Q: What does DFT (r2SCAN) give for Ba2Au2SnAs (P-6m2)?
A: The site-projected magnetic moment of Sn is 0.05 Bohr magnetons.

Q: What does r²SCAN+U+rVV10 give for CoClF2 (P-1)?
A: The electron effective mass at 6° from the b axis is 0.43 m0, the effective electron mass at 6° to the a direction is 4.1 m0 and the effective mass of electrons along the ab-plane normal is 32 m0.

Task: estimate the DFT (r2SCAN) result for PrZn5 (P6/mmm).
Answer: electron occupation of the 5d subshell per praseodymium atom 3.1, barycentre of the filled part of the Pr 5d band referenced to the Fermi energy -2.14 eV, electron occupation of the 3d subshell per zinc atom 10 and barycentre of the filled part of the Zn 3d band referenced to the Fermi energy -7.65 eV

Task: estimate the hybrid DFT (HSE06) result for RbPO3 (rubidium metaphosphate) (P21/c).
Answer: calculated min. direct gap 6.83 eV and calculated Eg^SOC 6.80 eV

Task: estimate the r²SCAN+rVV10 result for Ba4P3 (Pbam).
Answer: average Bader volume per Ba atom 29.4 Å3 and average Bader volume per P atom 38.9 Å3

Task: estimate the DFT (r2SCAN) result for NbVNi3 (Cmcm).
Answer: cell volume per atom 12.5 Å³/atom

Q: What does DFT (r2SCAN) give for Na2Ga2As3 (P21/c)?
A: The calculated min. direct gap is 1.64 eV.

Q: What does r²SCAN+rVV10 shifted to the HSE06 gap give for TlAcS2 (R-3m)?
A: The n∞ is 2.47, the electronic contribution to the dielectric constant is 6.11, the index of refraction n for 589 nm light is 2.64, the Δn (long-wavelength limit) is 0.015, the optical anisotropy Δn (589 nm) is 0.016 and the V-number is 11.

Task: estimate the DFT (r2SCAN) result for Ca4InSi3 (Pmm2).
Answer: minimum Si–Si interatomic distance 2.50 Å, minimum indium–silicon bond distance d_min 2.66 Å, minimum calcium–silicon bond distance d_min 3.08 Å and minimum calcium–indium bond distance d_min 3.17 Å

Task: estimate the r²SCAN+U result for K3UCl7 (Cm).
Answer: calculated electronic band gap 1.76 eV

Task: estimate the r²SCAN+rVV10 result for Cs2UO2Cl4 (C2/m).
Answer: mh at 28° to the (001) plane normal 3.9 m0, m*h (5° off [10−1]) 9.7 m0 and m*h,b 30 m0

Q: What does DFT (r2SCAN) give for Mg4Pd5Sb4 (R3m)?
A: The calculated electronic band gap is 0.00 eV.

Q: What does DFT (r2SCAN) give for RbGeON (Pca21)?
A: The effective hole mass parallel to a is 1.9 m0, the hole effective mass along the c axis is 4.5 m0 and the m*h,b is 22 m0.

Q: What does DFT (r2SCAN) give for CsH5I2O6F4 (P21/c)?
A: The effective hole mass parallel to a is 0.85 m0, the m*h,b is 3.4 m0 and the hole effective mass along the c axis is 17 m0.

Task: estimate the DFT (r2SCAN) result for LaYIn (P63/mmc).
Answer: imaginary part of the interband dielectric function at 0.5 eV 34, imaginary part of the interband dielectric function at 0.75 eV 36, imaginary part of the interband dielectric function at 1 eV 29, imaginary part of the interband dielectric function at 1.25 eV 26, imaginary part of the interband dielectric function at 1.5 eV 19 and imaginary part of the interband dielectric function at 2 eV 19

Task: estimate the r²SCAN+rVV10 result for Zn2(BO3)(OH)·H2O (P1).
Answer: average electron effective mass 0.50 m0